Calculated properties

underdense amorphous InGaZnO4 of density 5.53 g/cm³, O atom (neighbours Ga at 1.78 Å (which has 4 O), In at 1.98 Å (4 O); 3.89 Å from the defect) at an O vacancy (charge +2; the missing O was bonded to 3 In and 1 Zn; nearest metals In at 2.2 Å, In at 2.4 Å, In at 2.8 Å, In at 3.3 Å and Zn at 3.5 Å) by r2SCAN ΔSCF (remark: not checked against measurements; a learned potential made the glass; includes a lasting rearrangement of the glass; without the cell's charged background, about 0.2 eV higher per unit of positive charge) => O 1s core-level shift (CLS) from the mean O binding energy in the pristine film -0.76 eV
a-SiO2 slab with 4.1 surface OH per nm², GeCl4 adsorbed, A = 1.45 nm² per cell by transition-state theory on HSE06-D3(BJ)//r2SCAN+rVV10 (remark: not checked against measurements; one patch of a glass that a learned potential made; the reference surface relaxed to a lower form; the slab has a lower form) => Arrhenius activation energy of molecular desorption at 250 °C 0.66 eV, common logarithm of k_des in s⁻¹ for the molecularly adsorbed species leaving intact at 150 °C 8.0, common logarithm of k_des in s⁻¹ for the molecularly adsorbed species leaving intact at 250 °C 9.6, common logarithm of k_des in s⁻¹ for the molecularly adsorbed species leaving intact at 350 °C 10.6, common logarithm of k_des in s⁻¹ for the molecularly adsorbed species leaving intact at 450 °C 11.3